When O on C's site next to a vacancy of C in 4H-SiC [P63mc] (in its lowest form at each charge) is calculated with HSE06 (remark: not checked against measurements), the lowest principal value of the elastic dipole tensor for q = +1, EF = E_VBM (positive = expansive) is -23.2 eV, the P2 (principal elastic dipole components ordered P1 ≤ P2 ≤ P3, positive = expansive), q = +1, EF = E_VBM is -2.0 eV and the largest principal value of the elastic dipole tensor in charge state +1 with the Fermi level at the VBM (positive for lattice expansion) is 14.4 eV.
When a Si atom (in H3NSi3; bonded to H and N, and to 3 Rh of the surface; one of 3 alike) of reacted trisilylamine (split into H3NSi3 (on Rh) and 6 × H (on Rh)) on bare Rh(111) (coverage 1.01 per nm²) is calculated with r2SCAN on r2SCAN+rVV10 geometries (remark: other products may be lower), the ground-state Bader charge of Si is 2.08 e, the Bader charge on core-ionised Si, counting the hole's positive charge is 1.06 e and the number of electrons gained by the adsorbate on core-hole formation from Bader analysis, which overestimates the charge transfer is 1.65.
When the gas-phase dissociation NHiPr⁻ → NiPr + H⁻ (parent molecule: isopropylaminyl radical) is calculated with ωB97M-V//ωB97X-D3(BJ) (remark: not checked against measurements), the dissociation energy at 0 K is 3.56 eV.
We ran r2SCAN ΔSCF on HSE06 geometries on an O atom (bonded to 2 Si at 1.61 to 1.68 Å with an angle of 131°; 3.1 Å from the defect's centre; 1.5 Å into the amorphous SiO2 from the interface) at a Si dangling bond (backed by three Si, a centre of the Pb family) (charge -1; 0.7 Å into the Si from the interface) in a stack of model structure 3 for the SiO2-on-Si(001) system (remark: atoms' shifts narrowly missed their lab check; one small model of the interface) and found that its O 1s core-level shift with respect to the mean binding energy in the interior of a-SiO2 without the defect is -1.52 eV.
We ran r2SCAN+rVV10 on the reaction Si-O + H2O → Si-OH + H-O of one molecule with one Si-O bond in OSG (SiCOH) with a Si-CH2-Si to Si-O-Si ratio of 1:3 (Si32C16O48H32 cell) (attack on Si bonded to 2 O and 2 C, cleaving one typical 1.64 Å bond to O that bridges 2 Si at 131°) (remark: this method missed its lab check on reaction energies; the glass is a bond-switching model) and found that its Gibbs free energy of reaction at 25 °C with each gas at 1 bar is 1.36 eV, its Gibbs free energy of reaction at 400 °C with each gas at 1 bar is 1.96 eV and its Gibbs free energy of reaction at 900 °C with each gas at 1 bar is 2.71 eV.
We ran r2SCAN+rVV10 on rescaled r2SCAN geometries on O at a vacancy trap on the Si sublattice of trimolybdenum silicide [Pm-3n, cubic] (remark: not checked against measurements) and found that its log₁₀(N_vac/N_host) for a trapped O fraction of 0.5 at T = 100 °C is -31.3, its log₁₀(N_vac/N_host) for a trapped O fraction of 0.5 at T = 400 °C is -17.6 and its log₁₀(N_vac/N_host) for a trapped O fraction of 0.5 at T = 800 °C is -11.3.
We ran optB88-vdW//rev-vdW-DF2 on the reaction CH3CNCH3* + O* → CH3NCCH2* + OH* on the Cu(111) surface (remark: the same calculation in rev-vdW-DF2 missed its lab check) and found that its ETS − EIS, with the reactants adsorbed separately as the initial state is 0.72 eV.
We ran PBEsol on polar orthorhombic ZrO2 (space group Pca2_1) with 3.12% of the cations replaced by Ta and 1.56% of the anions replaced by N (zero stress, single Zr31TaO63N SQS, single domain, axis 1 ∥ long axis, axis 3 ∥ P (fluorite reference)) (remark: not checked against measurements) and found that its C44 is 82 GPa, its C55 is 85 GPa and its C66 is 121 GPa.
When SiGe (space group F-43m) doped with 3.7×10²⁰ cm⁻³ B occupying 1.56% of the Ge sublattice (ordered alloy supercell, periodic charge-neutral doping, pristine r2SCAN lattice constants, SOC not included) is calculated with TASK on r2SCAN geometries (remark: not checked against measurements), the number of valence-band holes per acceptor is 1.
When pseudomorphic Mo on monolayer WS2 is calculated with r2SCAN+rVV10 (remark: this method missed its lab check on wetting), the formation energy per atom of monolayer 1 relative to the unstrained bulk metal (negative = wetting) is 2.87 eV, the layer 2 addition energy per atom, relative to the equilibrium bulk metal is -0.20 eV, the layer 3 addition energy per atom, relative to the equilibrium bulk metal is 0.83 eV, the first-monolayer wetting energy per unit area relative to the bulk metal (negative = wetting) is 5.29 J/m^2 and the average energy per atom to desorb the whole first monolayer as free atoms is 3.12 eV.
We ran r2SCAN+rVV10 on the reaction O-H* + MoO2Cl2 → O-MoO2Cl* + HCl at a full inhibitor layer of acetylacetone (enol) (bound by Hacac + OH* → C5H7O2* + H2O; 3.6 per nm²) on amorphous Al2O3 with 7.2 OH/nm² (slab cell with a surface area of 1.11 nm²) (remark: one patch of a glass that a learned potential made; the slab has a lower form) and found that its Bader charge on the reacting O atom in the transition state is -1.30 e, its Bader charge on the reacting H atom in the transition state is 0.49 e, its Bader charge on the reacting Mo atom in the transition state is 2.56 e and its Bader charge on the reacting Cl atom in the transition state is -0.56 e.
When an O atom (bonded to 3 In and 1 Zn; 3.86 Å from the defect) at interstitial H (charge +1; as a hydroxyl; nearest metals Zn at 2.5 Å, In at 2.6 Å, In at 2.6 Å, Zn at 2.6 Å and Zn at 2.9 Å) in a-In-Zn-O (cation ratio In:Zn = 1:1) is calculated with r2SCAN (remark: not checked against measurements; a learned potential made the glass; includes a lasting rearrangement of the glass; without the cell's charged background, about 0.2 eV higher per unit of positive charge; with the core hole its sign may differ), the ΔEB(O 1s, initial state) with respect to the pristine-film O average is -0.13 eV and the O 1s binding energy shift in the initial-state approximation, relative to the same atom without the defect is 0.04 eV.